FeGe2 (iron digermanide) [P4/mmm], spins alternating (110) planes
functional: PBEsol
D_calc: 7.899 g/cm^3
nearest-neighbor distance averaged over all atoms: 2.457 Å
measured: FeGe2 (tetragonal, I4/mcm): density 7.7 g/cm³

Ag2SnSiTe4 [P1]
functional: PBEsol
D_calc: 6.069 g/cm^3
nearest-neighbor distance averaged over all atoms: 2.626 Å
lattice parameter a: 6.867 Å
length of lattice vector b: 7.032 Å
unit-cell parameter c: 9.907 Å

Y4BSeS2 [Imma], Imma order with 62% unlike pairs
functional: r2SCAN
D_calc: 4.948 g/cm^3
nearest-neighbor distance averaged over all atoms: 2.753 Å
lattice parameter a: 7.845 Å
length of lattice vector b: 11.10 Å
unit-cell parameter c: 7.855 Å

La2O3 (lanthanum(III) oxide) [Pnma]
functional: HSE06
D_calc: 6.871 g/cm^3
nearest-neighbor distance averaged over all atoms: 2.402 Å
lattice parameter a: 6.286 Å
length of lattice vector b: 3.586 Å
unit-cell parameter c: 13.97 Å
mean distance between the La site and its first-shell neighbors: 2.528 Å
measured: La2O3 (P-3m1): density 6.51 g/cm³ (theoretical full density)

Hf3TaAl2C2 [P-3m1], P-3m1 order with 17% unlike pairs
functional: r2SCAN
D_calc: 10.41 g/cm^3
nearest-neighbor distance averaged over all atoms: 2.407 Å
lattice parameter a: 3.202 Å
unit-cell parameter c: 28.54 Å

Ni3Si [Pm-3m], -2% biaxial strain in the (110) plane
functional: r2SCAN
D_calc: 8.351 g/cm^3
nearest-neighbor distance averaged over all atoms: 2.401 Å
shortest Si–X distance (X in the first shell): 2.401 Å
largest Si–ligand distance in the first coordination shell: 2.490 Å
ε⊥ (normal to the (110) plane): 1.652 %
measured: unstrained Ni3Si (Cu3Au type, Pm-3m): density 7.905 g/cm³

Pb3SnHgSe5 [R3m]
functional: HSE06
D_calc: 8.032 g/cm^3
nearest-neighbor distance averaged over all atoms: 3.000 Å
lattice parameter a: 4.293 Å
unit-cell parameter c: 51.91 Å
mean bond length between the Se site and its 6 nearest neighbours: 3.024 Å

Mg3Cu4Sn [I4/mmm]
functional: r2SCAN
D_calc: 5.985 g/cm^3
nearest-neighbor distance averaged over all atoms: 2.705 Å
mean bond length between the Sn site and its 8 nearest neighbours: 2.745 Å

Hf6CdBi2 [P-62m]
functional: r2SCAN
D_calc: 13.05 g/cm^3
nearest-neighbor distance averaged over all atoms: 2.906 Å
lattice parameter a: 7.751 Å
unit-cell parameter c: 3.917 Å
mean bond length between the Cd site and its 6 nearest neighbours: 2.750 Å

Zr2Sn [P4/nmm]
functional: r2SCAN
D_calc: 7.242 g/cm^3
nearest-neighbor distance averaged over all atoms: 2.947 Å
lattice parameter a: 4.138 Å
unit-cell parameter c: 8.067 Å
mean bond length between the Sn site and its 9 nearest neighbours: 3.013 Å

Ru7Ga3 [C2/m]
functional: PBEsol
D_calc: 11.21 g/cm^3
nearest-neighbor distance averaged over all atoms: 2.538 Å
lattice parameter a: 12.45 Å
length of lattice vector b: 4.329 Å
unit-cell parameter c: 5.191 Å
β angle of the conventional unit cell: 104.0 degrees

TiVMn4 [P-3m1]
functional: PBEsol
D_calc: 7.484 g/cm^3
nearest-neighbor distance averaged over all atoms: 2.406 Å
lattice parameter a: 4.634 Å
unit-cell parameter c: 7.602 Å
mean bond length between the V site and its 16 nearest neighbours: 2.733 Å

CdIrF6 [R-3]
functional: r2SCAN
D_calc: 6.223 g/cm^3
nearest-neighbor distance averaged over all atoms: 1.979 Å
lattice parameter a: 5.143 Å
unit-cell parameter c: 14.63 Å
mean bond length between the Cd site and its 6 nearest neighbours: 2.233 Å

HgI (dimercury diiodide) [Pm-3m], at 0.5 GPa
functional: r2SCAN+D3(BJ)
D_calc: 9.095 g/cm^3
nearest-neighbor distance averaged over all atoms: 3.387 Å
minimum nearest-neighbour distance for Hg: 3.387 Å
measured: HgI (tetragonal, I4/mmm) at ambient pressure: density 7.7 g/cm³ (298 K)

Ca2Cd4Zn3Ga [P-4m2]
functional: r2SCAN
D_calc: 5.975 g/cm^3
nearest-neighbor distance averaged over all atoms: 2.791 Å
lattice parameter a: 4.296 Å
unit-cell parameter c: 11.98 Å
mean distance between the Cd site and its first-shell neighbors: 2.723 Å

Ni3AuN [Pm-3m]
functional: PBEsol
D_calc: 11.91 g/cm^3
nearest-neighbor distance averaged over all atoms: 2.046 Å
lattice parameter a: 3.779 Å
mean bond length between the Ni site and its 2 nearest neighbours: 1.890 Å

Ru6Ga5Sn [Cmmm]
functional: r2SCAN
D_calc: 10.60 g/cm^3
nearest-neighbor distance averaged over all atoms: 2.597 Å
lattice parameter a: 4.294 Å
length of lattice vector b: 12.88 Å
unit-cell parameter c: 6.082 Å
mean distance between the Ga site and its first-shell neighbors: 2.718 Å

ScCl3 (scandium trichloride) [P2_1/c], at 8 GPa
functional: rev-vdW-DF2
D_calc: 3.324 g/cm^3
nearest-neighbor distance averaged over all atoms: 2.471 Å
mean bond length between the Sc site and its 4 nearest neighbours: 2.463 Å
measured: ScCl3 (rhombohedral, R-3) at ambient pressure: density 2.39 g/cm³ (298 K, X-ray density)

Ba2HfS4 [Pbam]
functional: r2SCAN
D_calc: 4.996 g/cm^3
nearest-neighbor distance averaged over all atoms: 2.701 Å
lattice parameter a: 7.733 Å
length of lattice vector b: 12.28 Å
unit-cell parameter c: 4.069 Å
mean bond length between the Ba site and its 7 nearest neighbours: 3.179 Å

Hf5Au3 [P4/mmm]
functional: r2SCAN
D_calc: 15.47 g/cm^3
nearest-neighbor distance averaged over all atoms: 2.935 Å
lattice parameter a: 3.232 Å
unit-cell parameter c: 15.25 Å
mean bond length between the Au site and its 8 nearest neighbours: 2.948 Å

Ti3Ge2SiN8 [R3m]
functional: r2SCAN
D_calc: 5.026 g/cm^3
nearest-neighbor distance averaged over all atoms: 1.884 Å
lattice parameter a: 5.843 Å
unit-cell parameter c: 14.38 Å
mean bond length between the Ti site and its 6 nearest neighbours: 2.050 Å

Ga2AlSb2P [Imm2]
functional: r2SCAN
D_calc: 4.729 g/cm^3
nearest-neighbor distance averaged over all atoms: 2.469 Å
lattice parameter a: 4.180 Å
length of lattice vector b: 12.55 Å
unit-cell parameter c: 5.904 Å
mean bond length between the Sb site and its 4 nearest neighbours: 2.643 Å

InAlPBi [P3m1]
functional: r2SCAN
D_calc: 5.578 g/cm^3
nearest-neighbor distance averaged over all atoms: 2.592 Å
lattice parameter a: 4.259 Å
unit-cell parameter c: 7.234 Å
mean bond length between the Bi site and its 4 nearest neighbours: 2.782 Å

Mo3Cr5 [P4/mmm]
functional: r2SCAN
D_calc: 8.745 g/cm^3
nearest-neighbor distance averaged over all atoms: 2.546 Å
lattice parameter a: 2.963 Å
unit-cell parameter c: 11.85 Å
mean bond length between the Mo site and its 8 nearest neighbours: 2.586 Å